Computed values

We ran r2SCAN with HSE06 band edges on Na on the Ti site (Na_Ti) in tetragonal perovskite O3PbTi (dopant-favourable growth limit, (Δμ_Na, Δμ_Ti) = (-2.36, -8.05) eV with respect to the elements) (remark: not checked against measurements) and found that its formation energy (charge -1, Fermi level at VBM) is 3.80 eV, its formation energy (charge -3, Fermi level at VBM) is 4.56 eV and its formation energy (E_F = E_g/2) is -0.02 eV.

When C on In's site in wurtzite InN (P63mc) (with chemical potentials relative to the elements of 0 eV for C and 0 eV for In) is calculated with r2SCAN with HSE06 band edges + a hydrogenic model with r2SCAN's band mass (remark: an unsure finite-size correction; not checked against measurements), the formation energy (charge 0, Fermi level at VBM) is 3.23 eV.

When Ga on Ti's site in anatase TiO2 (I41/amd) (in the growth that favours it most, with chemical potentials relative to the elements of -3.57 eV for Ga and -7.8 eV for Ti) is calculated with r2SCAN with HSE06 band edges (remark: not checked against measurements), the formation energy (charge +3, Fermi level at VBM) is -0.45 eV, the formation energy (charge +2, Fermi level at VBM) is 0.24 eV, the formation energy (charge -1, Fermi level at VBM) is 2.88 eV and the formation energy (E_F = E_g/2) is 1.07 eV.

We ran r2SCAN with HSE06 band edges on N on the As site (N_As) in cubic AsB (F-43m, No. 216) (dopant-favourable growth limit, (Δμ_N, Δμ_As) = (-2.5, 0) eV with respect to the elements) (remark: not checked against measurements) and found that its formation energy (charge 0, Fermi level at VBM) is 4.00 eV, its formation energy (charge -1, Fermi level at VBM) is 5.64 eV, its formation energy (charge -2, Fermi level at VBM) is 8.26 eV and its formation energy (E_F = E_g/2) is 4.00 eV.

When P on the Se site (P_Se) in α-GeSe (Pnma, No. 62) (dopant-favourable growth limit, (Δμ_P, Δμ_Se) = (-0.06, -0.45) eV with respect to the elements) is calculated with r2SCAN+rVV10 with HSE06 band edges (remark: not checked against measurements), the formation energy (charge +1, Fermi level at VBM) is 1.35 eV, the formation energy (charge -1, Fermi level at VBM) is 1.13 eV and the formation energy (E_F = E_g/2) is 0.45 eV.

When interstitial Ta (Ta_i) in ordered Hf0.5Zr0.5O2 (Cmmm, No. 65) (growth conditions chosen to minimise the dopant's formation energy, Ta chemical potential 0 eV referenced to the element) is calculated with r2SCAN with HSE06 band edges (remark: a lower state may be missing; an unsure finite-size correction; not checked against measurements), the formation energy (charge +5, Fermi level at VBM) is -14.05 eV, the formation energy (charge +4, Fermi level at VBM) is -10.83 eV and the formation energy (E_F = E_g/2) is -0.80 eV.

We ran r2SCAN+rVV10 with HSE06 band edges on interstitial Cr in wurtzite CdSe (P63mc) (in the growth that favours it most, with chemical potentials relative to the elements of -0.02 eV for Cr) (remark: a lower state may be missing; an unsure finite-size correction; not checked against measurements) and found that its formation energy (charge +3, Fermi level at VBM) is -0.56 eV.

When interstitial K (K_i) in CuAu-I Ga0.5Al0.5As (ordered alloy, under the most favorable growth conditions for the defect, Δμ_K = -0.83 eV relative to the elemental phase) is calculated with r2SCAN with HSE06 band edges (remark: a lower state may be missing; not checked against measurements), the formation energy (charge +1, Fermi level at VBM) is 2.50 eV and the formation energy (E_F = E_g/2) is 3.43 eV.

When Ti on the Al site (Ti_Al) in Al7BN8 (Cm, No. 8) (ordered alloy, 4b site with 4 N nearest neighbors at an average distance of 1.90 Å, under the growth conditions most favorable for the defect, Δμ_Ti = -1.89 eV and Δμ_Al = -1.25 eV relative to the elemental phases) is calculated with r2SCAN with HSE06 band edges (remark: the host itself is unstable; the chemical potentials are unsure; an unsure finite-size correction; not checked against measurements), the formation energy (charge -4, Fermi level at VBM) is 21.65 eV.

We ran r2SCAN with HSE06 band edges on Au on the Ga site (Au_Ga) in corundum-type Ga2O3 (dopant-favourable growth limit, (Δμ_Au, Δμ_Ga) = (0, -3.53) eV with respect to the elements) (remark: not checked against measurements) and found that its formation energy (charge +2, Fermi level at VBM) is -1.00 eV, its formation energy (charge +1, Fermi level at VBM) is 0.99 eV, its formation energy (charge 0, Fermi level at VBM) is 3.46 eV, its formation energy (charge -1, Fermi level at VBM) is 6.88 eV, its formation energy (charge -2, Fermi level at VBM) is 10.56 eV and its formation energy (E_F = E_g/2) is 3.31 eV.

When Be on the C site (Be_C) in 3C-CSi (dopant-favourable growth limit, (Δμ_Be, Δμ_C) = (-0.13, -0.59) eV with respect to the elements) is calculated with r2SCAN with HSE06 band edges (remark: not checked against measurements), the formation energy (charge +2, Fermi level at VBM) is 3.00 eV, the formation energy (charge +1, Fermi level at VBM) is 4.05 eV, the formation energy (charge 0, Fermi level at VBM) is 5.39 eV, the formation energy (charge -1, Fermi level at VBM) is 7.24 eV, the formation energy (charge -2, Fermi level at VBM) is 9.79 eV and the formation energy (E_F = E_g/2) is 5.17 eV.

When interstitial Ni (Ni_i) in polar orthorhombic O2Zr (growth conditions chosen to minimise the dopant's formation energy, Ni chemical potential 0 eV referenced to the element) is calculated with r2SCAN with HSE06 band edges (remark: a lower state may be missing; not checked against measurements), the formation energy (charge +4, Fermi level at VBM) is -4.74 eV, the formation energy (charge +3, Fermi level at VBM) is -3.92 eV, the formation energy (charge +2, Fermi level at VBM) is -2.71 eV, the formation energy (charge +1, Fermi level at VBM) is -0.18 eV, the formation energy (charge 0, Fermi level at VBM) is 3.61 eV and the formation energy (charge -1, Fermi level at VBM) is 8.49 eV.

We ran r2SCAN with HSE06 band edges + a polaron self-interaction correction on Al on the Hf site (Al_Hf) in hafnon (HfO4Si) (dopant-favourable growth limit, (Δμ_Al, Δμ_Hf) = (-6.64, -9.45) eV with respect to the elements) (remark: not checked against measurements) and found that its formation energy (charge 0, Fermi level at VBM) is 3.57 eV.

When Na on the Li site (Na_Li) in ferroelectric LiO3Ta (R3c, No. 161) (dopant-favourable growth limit, (Δμ_Na, Δμ_Li) = (-2.99, -3.23) eV with respect to the elements) is calculated with r2SCAN with HSE06 band edges (remark: not checked against measurements), the formation energy (charge +4, Fermi level at VBM) is -2.31 eV, the formation energy (charge +3, Fermi level at VBM) is -1.86 eV, the formation energy (charge 0, Fermi level at VBM) is 0.48 eV and the formation energy (E_F = E_g/2) is 0.48 eV.

We ran r2SCAN with HSE06 band edges on Rh on Si's site in alpha-Si3N4 (P31c) (on the 6c site with 4 N neighbours at a mean 1.74 Å, in the growth that favours it most, with chemical potentials relative to the elements of -0.37 eV for Rh and -1.6 eV for Si) (remark: an unsure finite-size correction; not checked against measurements) and found that its formation energy (charge -4, Fermi level at VBM) is 22.69 eV and its formation energy (charge -5, Fermi level at VBM) is 28.47 eV.

When interstitial B (B_i) in wurtzite BeO (growth conditions chosen to minimise the dopant's formation energy, B chemical potential 0 eV referenced to the element) is calculated with r2SCAN with HSE06 band edges (remark: a lower state may be missing; the guest may have taken a host atom's site; an unsure finite-size correction; not checked against measurements), the formation energy (charge +3, Fermi level at VBM) is -5.84 eV.

We ran r2SCAN with HSE06 band edges on interstitial Cl (Cl_i) in cubic BN (growth conditions chosen to minimise the dopant's formation energy, Cl chemical potential -1.2 eV referenced to the element) (remark: a lower state may be missing; not checked against measurements) and found that its formation energy (charge +1, Fermi level at VBM) is 16.66 eV, its formation energy (charge 0, Fermi level at VBM) is 20.16 eV and its formation energy (E_F = E_g/2) is 19.56 eV.

We ran HSE06 hybrid DFT on interstitial B in MgAl2O4 spinel (Fd-3m) (with the pure elements as reservoirs) (remark: a lower state may be missing; not checked against measurements) and found that its formation energy (charge -2, Fermi level at VBM) is 19.90 eV and its formation energy (charge -3, Fermi level at VBM) is 27.08 eV.

We ran r2SCAN with HSE06 band edges on As on the F site (As_F) in trigonal FOY (dopant-favourable growth limit, (Δμ_As, Δμ_F) = (0, -4.97) eV with respect to the elements) (remark: an unsure finite-size correction; not checked against measurements) and found that its formation energy (charge +4, Fermi level at VBM) is -6.03 eV and its formation energy (charge +3, Fermi level at VBM) is -3.10 eV.

We ran r2SCAN with HSE06 band edges on Au on the Zn site (Au_Zn) in O4SnZn2 (P4_122, No. 91) (4c Wyckoff site, 4-fold coordinated by oxygen at 1.99 Å on average, optimal growth conditions for incorporation, gold and zinc chemical potentials of 0 and -2.18 eV relative to the pure elements) (remark: not checked against measurements) and found that its formation energy (charge +2, Fermi level at VBM) is 1.06 eV, its formation energy (charge +1, Fermi level at VBM) is 1.80 eV, its formation energy (charge 0, Fermi level at VBM) is 2.95 eV, its formation energy (charge -1, Fermi level at VBM) is 5.10 eV and its formation energy (E_F = E_g/2) is 2.95 eV.

We ran r2SCAN with HSE06 band edges on B on the As site (B_As) in ZB AsGa (dopant-favourable growth limit, (Δμ_B, Δμ_As) = (-0.09, -0.9) eV with respect to the elements) (remark: not checked against measurements) and found that its formation energy (charge -2, Fermi level at VBM) is 2.88 eV and its formation energy (E_F = E_g/2) is 1.52 eV.

When O on Ge's site in GeSi3 (P-4m2) (an ordered alloy, in the growth that favours it most, with chemical potentials relative to the elements of -4.53 eV for O and 0 eV for Ge) is calculated with r2SCAN with HSE06 band edges (remark: not checked against measurements), the formation energy (charge 0, Fermi level at VBM) is 3.79 eV, the formation energy (charge -1, Fermi level at VBM) is 4.60 eV and the formation energy (E_F = E_g/2) is 3.79 eV.

When interstitial Ru (Ru_i) in zinc blende CdS (F-43m, No. 216) (growth conditions chosen to minimise the dopant's formation energy, Ru chemical potential 0 eV referenced to the element) is calculated with r2SCAN with HSE06 band edges (remark: a lower state may be missing; an unsure finite-size correction; not checked against measurements), the formation energy (charge +3, Fermi level at VBM) is 0.65 eV.

We ran r2SCAN with HSE06 band edges on Pb on the Al site (Pb_Al) in alpha-Al2O3 (dopant-favourable growth limit, (Δμ_Pb, Δμ_Al) = (-1.39, -6.62) eV with respect to the elements) (remark: not checked against measurements) and found that its formation energy (charge +1, Fermi level at VBM) is 0.08 eV, its formation energy (charge 0, Fermi level at VBM) is 4.18 eV, its formation energy (charge -1, Fermi level at VBM) is 8.61 eV and its formation energy (E_F = E_g/2) is 4.13 eV.